Simulation summary

When the surface reaction CHC(ads) → CH(ads) + C(ads) on oxygen-covered Ru(0001) (3.9 O atoms/nm²) (simulation cell of 1.02 nm² in the surface plane) is calculated with harmonic transition-state theory on rev-vdW-DF2 (remark: this method missed its lab check on clean surfaces' barriers), the log10 of the forward rate constant in s⁻¹ at 200 °C is 0.1, the log10 of the forward rate constant in s⁻¹ at 300 °C is 2.3, the log10 of the forward rate constant in s⁻¹ at 400 °C is 3.9 and the log10 of the reverse rate constant in s⁻¹ at 300 °C, per site at unit coverages is 4.7.

When the reaction cyclo[CCHCHCHCHCH]* → cyclo[CCCHCHCHCH]* + H* on Ir(111) is calculated with harmonic transition-state theory on RPBE//rev-vdW-DF2, the log10 of the forward rate constant in s⁻¹ at 200 °C is 9.1, the log10 of the forward rate constant in s⁻¹ at 300 °C is 10.0, the log10 of the forward rate constant in s⁻¹ at 400 °C is 10.6 and the log10 of the reverse rate constant in s⁻¹ at 300 °C, per site at unit coverages is 5.5.

When the transfer of one iodine atom from adsorbed Al(acac)I2 to the Al/Co-terminated CoAl(110) surface to form adsorbed Al(acac)I (acac: acetylacetonate) is calculated with harmonic transition-state theory on optB88-vdW//rev-vdW-DF2 (remark: the same calculation in rev-vdW-DF2 missed its lab check on barriers; an adsorbate has partly split; the barrier may be far too high, as the path may not begin at the reactant's lowest pose), the log10 of the forward rate constant in s⁻¹ at 200 °C is 0.7, the log10 of the forward rate constant in s⁻¹ at 300 °C is 2.4 and the log10 of the forward rate constant in s⁻¹ at 400 °C is 3.7.

When the reaction Al(N(CH3)2)* → Al* + N(CH3)2* on Al-terminated γ-TiAl(110) is calculated with harmonic transition-state theory on r2SCAN+rVV10//rev-vdW-DF2 (remark: the same calculation in rev-vdW-DF2 missed its lab check on barriers; the slab's lower magnetic state isn't used), the log10 of the forward rate constant in s⁻¹ at 200 °C is 1.8, the log10 of the forward rate constant in s⁻¹ at 300 °C is 3.9, the log10 of the forward rate constant in s⁻¹ at 400 °C is 5.4 and the log10 of the reverse rate constant in s⁻¹ at 300 °C, per site at unit coverages is 8.4.

When SiBr2* → SiBr* + Br* on Si-terminated TiSi(210) (b < c < a) is calculated with harmonic transition-state theory on rev-vdW-DF2 (remark: this method missed its lab check on barriers), the log10 of the forward rate constant in s⁻¹ at 200 °C is 11.5, the log10 of the forward rate constant in s⁻¹ at 300 °C is 11.7, the log10 of the forward rate constant in s⁻¹ at 400 °C is 11.9, the log10 of the reverse rate constant in s⁻¹ at 300 °C, per site at unit coverages is 12.0 and the log10 of the reactive uptake coefficient per gas-surface collision at T = 300 °C is 0.0.

When the reaction Ti(N(CH3)2)2Cl2* → Ti(CH3NCH2)(N(CH3)2)Cl2* + H* on Si-terminated C54-TiSi2(111) is calculated with harmonic transition-state theory on RPBE//rev-vdW-DF2 (remark: the barrier may be too low, as DFT didn't follow the whole path; the reactant is unbound in this method, so this means little), the log10 of the forward rate constant in s⁻¹ at 200 °C is 0.3, the log10 of the forward rate constant in s⁻¹ at 300 °C is 2.5 and the log10 of the forward rate constant in s⁻¹ at 400 °C is 4.1.

When the reaction Al(CH3CH(CH2)CH3)2(CH2CHCH2)* → Al(CH3CH(CH2)CH3)(CH2CHCH2)* + CH3CH(CH2)CH3* on Al/Ni-terminated NiAl(110) is calculated with harmonic transition-state theory on rev-vdW-DF2 (remark: this method missed its lab check on barriers; the barrier may be far too high, as the path may not begin at the reactant's lowest pose), the log10 of the forward rate constant in s⁻¹ at 200 °C is 8.6, the log10 of the forward rate constant in s⁻¹ at 300 °C is 9.3, the log10 of the forward rate constant in s⁻¹ at 400 °C is 9.8, the log10 of the reverse rate constant in s⁻¹ at 300 °C, per site at unit coverages is 8.3 and the log10 of the reactive uptake coefficient per gas-surface collision at T = 300 °C is 0.0.

We ran harmonic transition-state theory on r2SCAN+rVV10//rev-vdW-DF2 on the AlH(CH3)2F + TiF3 → Ti(CH3)F3 + AlH(CH3)F reaction with all species adsorbed on Al-terminated Al3Ti(110) (remark: the same calculation in rev-vdW-DF2 missed its lab check on barriers; may include the slab's own magnetism) and found that its log10 k_fwd (s⁻¹ per site, unit coverages) at 200 °C is 8.3, its log10 k_fwd (s⁻¹ per site, unit coverages) at 300 °C is 8.8 and its log10 k_fwd (s⁻¹ per site, unit coverages) at 400 °C is 9.1.

We ran harmonic transition-state theory on r2SCAN+rVV10//rev-vdW-DF2 on CCCHCHCC* → CCHCHCC* + C* on Mo(110) (remark: the same calculation in rev-vdW-DF2 missed its lab check on barriers) and found that its log10 of the forward rate constant in s⁻¹ at 200 °C is 1.9, its log10 of the forward rate constant in s⁻¹ at 300 °C is 3.9, its log10 of the forward rate constant in s⁻¹ at 400 °C is 5.3 and its log10 of the reverse rate constant in s⁻¹ at 300 °C, per site at unit coverages is 2.0.

When splitting of chemisorbed Ta(C2H5)(CH3)3Cl into adsorbed Ta(C2H4)(CH3)3Cl and a hydrogen adatom on Al-terminated Al3Ta(110) is calculated with harmonic transition-state theory on optB88-vdW//rev-vdW-DF2 (remark: the same calculation in rev-vdW-DF2 missed its lab check on barriers; the barrier may be far too high, as the path may not begin at the reactant's lowest pose; further bonds break past the saddle), the log10 of the forward rate constant in s⁻¹ at 200 °C is 4.4, the log10 of the forward rate constant in s⁻¹ at 300 °C is 5.8, the log10 of the forward rate constant in s⁻¹ at 400 °C is 6.9 and the log10 of the reverse rate constant in s⁻¹ at 300 °C, per site at unit coverages is 8.3.

When splitting of chemisorbed SiF3I into adsorbed SiF2I and a fluorine adatom on Si-terminated NiSi2(111) is calculated with harmonic transition-state theory on rev-vdW-DF2 (remark: this method missed its lab check on barriers; the path may rise further; only an estimate, as no saddle converged), the log10 of the forward rate constant in s⁻¹ at 200 °C is 7.2, the log10 of the forward rate constant in s⁻¹ at 300 °C is 8.0, the log10 of the forward rate constant in s⁻¹ at 400 °C is 8.6, the log10 of the reverse rate constant in s⁻¹ at 300 °C, per site at unit coverages is 1.9 and the log10 of the reactive uptake coefficient per gas-surface collision at T = 300 °C is -5.6.

We ran harmonic transition-state theory on RPBE//rev-vdW-DF2 on AlFI* dissociation to AlF* + I* on the RhAl(110) surface exposing both Al and Rh (remark: a pose with a barely broken bond is lower; DFT didn't follow the whole path) and found that its log10 of the forward rate constant in s⁻¹ at 200 °C is 12.0, its log10 of the forward rate constant in s⁻¹ at 300 °C is 12.0 and its log10 of the forward rate constant in s⁻¹ at 400 °C is 12.1.

We ran harmonic transition-state theory on r2SCAN+rVV10//rev-vdW-DF2 on H2(a) → 2 H(a) over W(110) (remark: the same calculation in rev-vdW-DF2 missed its lab check on barriers) and found that its log10 of the forward rate constant in s⁻¹ at 200 °C is 13.0, its log10 of the forward rate constant in s⁻¹ at 300 °C is 13.1, its log10 of the forward rate constant in s⁻¹ at 400 °C is 13.1, its log10 of the reverse rate constant in s⁻¹ at 300 °C, per site at unit coverages is 3.0 and its log10 of the reactive uptake coefficient per gas-surface collision at T = 300 °C is 0.0.

When the reaction Rh(CO)4* → Rh(CO)3* + CO* on Rh(111) precovered with 4.0 O per nm² (1.01 nm² cell) is calculated with harmonic transition-state theory on optB88-vdW//rev-vdW-DF2 (remark: the same calculation in rev-vdW-DF2 missed its lab check on clean surfaces' barriers; a ligand is bound by another atom than usual; the layer rearranges into a higher form than its reference, and a lower one may exist; the search may have missed a lower arrangement of the layer), the log10 of the forward rate constant in s⁻¹ at 200 °C is 11.7, the log10 of the forward rate constant in s⁻¹ at 300 °C is 11.9 and the log10 of the forward rate constant in s⁻¹ at 400 °C is 12.0.

When C2H5* → CH3* + CH2* on Ni/Si-terminated NiSi(111) is calculated with harmonic transition-state theory on optB88-vdW//rev-vdW-DF2 (remark: the same calculation in rev-vdW-DF2 missed its lab check on barriers), the log10 of the forward rate constant in s⁻¹ at 200 °C is -11.2, the log10 of the forward rate constant in s⁻¹ at 300 °C is -7.0, the log10 of the forward rate constant in s⁻¹ at 400 °C is -4.1 and the log10 of the reverse rate constant in s⁻¹ at 300 °C, per site at unit coverages is -10.3.

When the reaction TaH3(Cp)* → TaH3* + (Cp)* on N-terminated ε-TaN(10-11) is calculated with harmonic transition-state theory on r2SCAN+rVV10//rev-vdW-DF2 (remark: the same calculation in rev-vdW-DF2 missed its lab check on barriers; a much lower path may exist; DFT didn't follow the whole path), the log10 of the forward rate constant in s⁻¹ at 200 °C is -6.2, the log10 of the forward rate constant in s⁻¹ at 300 °C is -2.8, the log10 of the forward rate constant in s⁻¹ at 400 °C is -0.4 and the log10 of the reverse rate constant in s⁻¹ at 300 °C, per site at unit coverages is 2.4.

We ran harmonic transition-state theory on RPBE//rev-vdW-DF2 on splitting of chemisorbed NbF5 into adsorbed NbF4 and a fluorine adatom on Si-terminated NbSi2(10-12) (remark: the reactant is unbound in this method, so this means little) and found that its log10 of the forward rate constant in s⁻¹ at 200 °C is 13.0, its log10 of the forward rate constant in s⁻¹ at 300 °C is 13.0 and its log10 of the forward rate constant in s⁻¹ at 400 °C is 12.9.

We ran harmonic transition-state theory on r2SCAN+rVV10//rev-vdW-DF2 on the elementary step CH2N* + * → HCN* + H* on tetragonal MoSi2(112) with Si termination (remark: the same calculation in rev-vdW-DF2 missed its lab check on barriers; the barrier may be too low, as DFT didn't follow the whole path) and found that its log10 of the forward rate constant in s⁻¹ at 200 °C is 0.2, its log10 of the forward rate constant in s⁻¹ at 300 °C is 2.5 and its log10 of the forward rate constant in s⁻¹ at 400 °C is 4.1.

When the reaction Al(Me-amd)* → Al* + Me-amd* on Al-terminated θ-CuAl2(001) (Me-amd: N,N'-dimethylacetamidinate) is calculated with harmonic transition-state theory on RPBE//rev-vdW-DF2, the log10 of the forward rate constant in s⁻¹ at 200 °C is 13.0, the log10 of the forward rate constant in s⁻¹ at 300 °C is 13.1, the log10 of the forward rate constant in s⁻¹ at 400 °C is 13.1 and the log10 of the reverse rate constant in s⁻¹ at 300 °C, per site at unit coverages is 5.0.

When CH2N* dissociation to HCN* + H* on the Al3Sc(111) surface exposing both Al and Sc is calculated with harmonic transition-state theory on RPBE//rev-vdW-DF2, the log10 of the forward rate constant in s⁻¹ at 200 °C is 2.7, the log10 of the forward rate constant in s⁻¹ at 300 °C is 4.5, the log10 of the forward rate constant in s⁻¹ at 400 °C is 5.7 and the log10 of the reverse rate constant in s⁻¹ at 300 °C, per site at unit coverages is 7.5.

We ran harmonic transition-state theory on optB88-vdW//rev-vdW-DF2 on the CH2NH* → CH2N* + H* step on the Si-terminated RhSi(011) slab (MnP prototype, axes b < a < c) (remark: the same calculation in rev-vdW-DF2 missed its lab check on barriers) and found that its log10 of the forward rate constant in s⁻¹ at 200 °C is 5.1, its log10 of the forward rate constant in s⁻¹ at 300 °C is 6.7, its log10 of the forward rate constant in s⁻¹ at 400 °C is 7.9, its log10 of the reverse rate constant in s⁻¹ at 300 °C, per site at unit coverages is 6.0 and its log10 of the reactive uptake coefficient per gas-surface collision at T = 300 °C is 0.0.

When splitting of chemisorbed RuH(PF3)2 into adsorbed Ru(PF3)2 and a hydrogen adatom on Al-terminated RuAl(100) is calculated with harmonic transition-state theory on RPBE//rev-vdW-DF2, the log10 of the forward rate constant in s⁻¹ at 200 °C is 4.1, the log10 of the forward rate constant in s⁻¹ at 300 °C is 5.7, the log10 of the forward rate constant in s⁻¹ at 400 °C is 6.8 and the log10 of the reverse rate constant in s⁻¹ at 300 °C, per site at unit coverages is 7.6.